Calculated properties

Formula; Space group; System; Theory; Remark; Result
a Ge dangling bond (backed by two Si and one Ge) near the interface of SiO2 on relaxed Si0.25Ge0.75(001); -; 0.9 Å into the Si0.25Ge0.75 from interface 1, total charge 0, reaction: Ge• + H2O → Ge-OH + H; HISS; "one path at one site in one model; the released atom ends up bonded, not free; the products have a lower arrangement; not checked against measurements"; "reverse barrier 0.55 eV; reaction energy (final less initial state) 0.74 eV"
bare Ru(0001); -; band of the symmetric C-H stretch of CH3 bonded to three Ru (3 modes per cell) at the reacting site after the step AlMe2* → AlMe* + Me* (earlier: AlMe3 monomer dissociates at its bond to Me), 1.0 nm² cell; r2SCAN+rVV10; "such values missed their lab check in r2SCAN+rVV10; one Me had left the Al atom beforehand, which the equation doesn't show; the product may have lower forms"; "harmonic wavenumber (intensity-weighted mean) 2770 cm-1; anharmonic wavenumber (Morse estimate) 2624 cm-1; harmonic wavenumber with D in place of H 1987 cm-1"
gas-phase reaction MoH2Cp2 + Si(OH)(CH3)(OSiH3)2 → MoH(OSi(CH3)(OSiH3)2)Cp2 + H2; -; "second reactant: a molecular model of a silanol beside a methyl; surface modeled: a low-k organosilicate"; r2SCAN-D4//ωB97X-D3(BJ); not checked against measurements; activation enthalpy at 298 K (from separated reactants, singlet path) 153.4 kJ/mol
ordered Ga0.25Al0.75P; P-43m, No. 215; Pb-on-Al substitution, chemically ordered alloy; DFT-HSE06; "spin-orbit coupling matters here, and is left out; a lower state may be missing; this method missed its lab check"; "transition level above valence band (+1/0) 1.88 eV; transition level below conduction band (+1/0) 0.42 eV"
SiO2(101) (α-cristobalite, 4.9 single silanols/nm²); -; band of the O-H stretch of hydrogen-bonded OH bonded to Si (one mode per cell) at the reacting site before the step Hf-O-H* + SiMe3(NMe2) → Hf-O-SiMe3* + HNMe2 (earlier: HfCl4 binds at O-H and loses Cl as HCl, then H2O replaces the grafted group's Cl with OH, releasing HCl (three times)), supercell cross-section 1.6 nm²; DFT-PBEsol; not checked against measurements; infrared intensity (per cell, field normal to the surface) 240 km/mol
(0001) surface of β-Si3N4 covered by 6.0 NH2 and 6.0 NH per nm²; -; reaction N-H* + SbCl3 → N-SbCl2* + HCl (first ligand exchange), periodic surface cell, 1.50 nm²; ωB97M-V//r2SCAN+rVV10 with a CCSD(T) cluster correction; "r2SCAN+rVV10 missed its lab check on barriers; a higher saddle may lie on the way; no saddle was found"; activation barrier (from the adsorbed state) 1.50 eV
ZB AsGa; -; S-on-As substitution complexed with a Ga vacancy defect, charge 0, spin 1, about Cs symmetry, nucleus: Ga with 4 As at 2.46 to 2.48 Å, 4.5 Å from the atom with the most spin, mean of 2 alike; DD-PBE0 on HSE06 geometries; the ground state is unsure; net spin on the atom (in its Voronoi cell) 0.033 electrons
the reaction Ti(CH3)2Cp2(g) + 17 AlH(CH3)2(g) → Al3Ti(s) + 2 AlCp(g) + 12 Al(CH3)3(g) + 17/2 H2(g); -; -; ωB97M-V with measured sublimation enthalpies and rev-vdW-DF2's formation energy of the solid; this method missed its lab check; reaction enthalpy at 298 K -6.17 eV
gaseous LaCp2; -; name: bis(cyclopentadienyl)lanthanum; G0W0@ωB97X-D3(BJ)//ωB97X-D3(BJ); not checked against measurements; "binding energy of occupied level 1 (counted from the highest, with levels of like energy grouped) 4.5 eV; binding energy of occupied level 2 (counted from the highest, with levels of like energy grouped) 8.0 eV; binding energy of occupied level 3 (counted from the highest, with levels of like energy grouped) 8.2 eV; binding energy of occupied level 4 (counted from the highest, with levels of like energy grouped) 8.5 eV; binding energy of occupied level 5 (counted from the highest, with levels of like energy grouped) 11.9 eV; binding energy of occupied level 6 (counted from the highest, with levels of like energy grouped) 12.6 eV"
MoO2Br2 adsorbed on Si-terminated Mo3Si(110) precovered with 16.3 O per nm²; -; cell cross-section 1.35 nm^2; rev-vdW-DF2; "the surface itself rearranges; the layer rearranges into a lower form than its reference; it may split as it lands; the layer has a lower arrangement that the search missed; the search may have missed a lower arrangement of the layer; may include a further rebuilding of the surface"; "shortest bond from adsorbate O to surface Si 1.63 Å; longest Mo-Br bond length within the adsorbate 2.39 Å; longest Mo-O bond length within the adsorbate 1.88 Å"
[Ge(C4H4O5)(OH)3]- in aqueous media; -; "trigonal bipyramidal, singlet, ligand bound by 1 alcohol O and 1 carboxyl O, protonated at carboxyl O; ligand, in any protonation state: L-malate"; B3LYP-D4/C-PCM with no outer waters; -; "bond length from Ge to the ligand's alcohol O 1.840 Å; bond length from Ge to the ligand's carboxyl O 1.998 Å; shortest bond length from Ge to hydroxide 1.800 Å; longest bond length from Ge to hydroxide 1.842 Å"
beta-Ga2O3; C2/m, No. 12; Al-on-Ga substitution complexed with a Fe-on-Ga substitution, charge 0, spin 5/2, on the Ga site with 6 O at a mean 2.00 Å and the Ga site with 6 O at a mean 2.00 Å, about C1 symmetry, nucleus: Ga with 4 O at 1.83 to 1.86 Å, 3.3 Å from the atom with the most spin; PBEsol on HSE06 geometries; -; "quadrupole coupling eQVzz/h of ⁶⁹Ga 14.4 MHz; net spin on the atom (in its Voronoi cell) 0.009 electrons"
As2Se3; C2/m; vanadium (V, which isn't a vacancy) on As's site, on the 4i site with 6 Se neighbours at a mean 2.68 Å, with the pure elements as reservoirs; r2SCAN+rVV10 with HSE06 band edges; not checked against measurements; "formation energy with Fermi level in mid gap -2.22 eV; most stable charge with Fermi level in mid gap 0.00 e"
alpha-Al2O3; R-3c; Ir on Al's site, charge -2, spin 1, about C3 symmetry, nucleus: Ir with 6 O at 2.13 to 2.32 Å, part of the defect and with the most spin; DFT-HSE06; "transition-metal guests' couplings missed their lab check; this charge is never the stable one; much of the isotropic part may be the PAW potential's error; the PAW potential made test molecules' isotropic parts too large; the orbital term is left out, and may be large; the isotropic part lacks core polarization; in a test radical the isotropic part was over 25% off the all-electron value"; isotropic ¹⁹³Ir hyperfine coupling a -137 MHz
monoclinic HfO2; -; C-on-O substitution complexed with an O vacancy defect, 4-fold Hf-coordinated O site (mean distance 2.20 Å) and 3-fold Hf-coordinated O site (mean distance 2.08 Å), total magnetic moment 1 μB for q = +1 and 0 μB for q = 0; HISS; "one charge is never the lowest (negative U); such barriers missed their lab check, and real ones can be far lower"; "classical capture barrier from the configuration-coordinate curves (electron capture at charge +1) 1.41 eV; Marcus capture barrier (electron capture at charge +1) 1.41 eV"
one CO molecule on a free-standing h-BN sheet one atomic layer thick with a hole made by removing 16 atoms in four pyrene-fused rings, its 10 edge atoms each bearing a single H; -; relaxed defect has inequivalent sides, one taken as the top; HSE06-D3(BJ) on r2SCAN+rVV10 geometries; "r2SCAN+rVV10 missed its lab check on the few such cases measured; partly strain, at r2SCAN+rVV10's lattice constant"; barrier to pass through the sheet from its physisorption well on the upper side 0.047 eV
amorphous In-Ga-O with In:Ga = 1:2; -; "In atom (bonded to 5 O; 3.51 Å from the defect) at an O vacancy holding one H (charge -1; as H on metal; the missing O was bonded to 2 In and 1 Ga; nearest metals In at 1.9 Å, In at 1.9 Å, Ga at 1.9 Å, In at 3.3 Å and Ga at 3.5 Å)"; LAK on r2SCAN geometries; "such values missed their lab check, which had only other elements; a learned potential made the glass; metals trap two of the electrons, and in HSE06 such forms are almost never as stable as charge +1"; quadrupole coupling C_Q of ¹¹⁵In -64 MHz
elementary step Si2H6* → SiH3SiH2* + H* on CoSi(100) (Co/Si termination, CH2CHCH2 precoverage 3.4 nm⁻²); -; cell cross-section 1.17 nm^2; rev-vdW-DF2; "not checked against measurements; the layer rearranges into a higher form than its reference, and a lower one may exist; an adsorbed state may be short-lived; it may split as it lands"; reaction energy (each species adsorbed separately) 0.06 eV
bare Si(100), with buckled dimers (p(2×2)); -; band of the Si-Cl stretch of Cl bonded to Si (one mode per cell) at the reacting site after the step SiMe3Cl → SiMe3* + Cl*, 1.2 nm² cell; rev-vdW-DF2; the product may have lower forms; harmonic wavenumber 487 cm-1
gallium dangling bond back-bonded to three N atoms with an Br atom added, near the interface of SiO2 on the polar faces of GaN; -; distance from interface 1 0.7 Å, within GaN, (0001) Ga-face in contact with SiO2; HISS; "one site in one model; a lower structure may be missing; the passivant also bonds to other atoms; the passivant doesn't stay bonded at the defect; the defect moves or rebonds away from this site; the same calculation in HSE06 missed its lab check"; transition level above valence band of GaN (+2/0) 0.95 eV
bare ZnO(10-10) in the wurtzite structure; -; ordered monolayer of the carboxylic acid C13H26O2 (R-COOH → RCOO* + H*, R = dodecyl, H* on a surface anion), surface density 4.47 molecules per nm², 3 in each cell; rev-vdW-DF2; "this kind of calculation missed its lab check; such changes were mostly too negative"; change in work function on coating (the step in the vacuum level, with no band bending) -0.58 eV
regular Si-Si bond with added 2 F near the interface of SiO2 on relaxed Si0.5Ge0.5(001); -; within Si0.5Ge0.5, 0.7 Å from interface no. 2; DFT-r2SCAN; "one site in one model; one charge is only metastable; the same calculation in HSE06 missed its lab check"; transition level above valence band of Si0.5Ge0.5 (+2/0) -0.86 eV
F/AlN(0001) at θ = 0.75 F per surface Al; -; "surface F atom (bonded to Al, and to Si of the adsorbate; level with the adsorbate-free surface's top heavy atom) beside reacted SiH2Cl2 (split into ClH2Si (on Al and F) and Cl (on Al)), adsorbate coverage of 1.00 per nm²"; HSE06 ΔSCF on r2SCAN+rVV10 geometries; "its lab check passed, but had no case like this; the slab has an unscreened polarization field; the slab's own field lowers the top's lines by roughly 0.55 eV against the substrate's; other products may be lower"; core-level F 1s binding energy (from the vacuum level of the adsorbate-free surface, calibrated to one measured line) 694.73 eV
zinc blende CSi; -; Zn-on-Si substitution, 3C polytype, charge 0, spin 1, about C3v symmetry, nucleus: C with 3 Si at 1.85 to 1.87 Å and 1 Zn at 2.09 Å, with the most spin, mean of 3 alike; r2SCAN on HSE06 geometries; in a test radical the isotropic part was over 25% off the all-electron value; "isotropic ¹³C hyperfine coupling a 29.6 MHz; axial ¹³C hyperfine coupling b (A∥ = a + 2b) 16.9 MHz"